Calculated properties

Formula	Space group	System	Theory	Result
RuIr (11-20)	P-6m2	6.8 Å thin film	PBEsol	density of states within about 0.2 eV of the Fermi energy 1.399 states/eV per atom
Sn3Si5	Pm	B-on-Si substitution (BSi) (site 10 of 10), 5% B-doped	PBEsol	calculated E_LUMO − E_HOMO 0.000 eV
Mo2VS4Se2	Cm	sheet, 1 layer	PBE+D3(BJ)	cleaving energy 0.61 J m-2
ZrBrCl (100)	P4/nmm	4.6 Å thin film	PET-MAD-S 1.6 (machine-learned potential)	surface energy -0.17 J m-2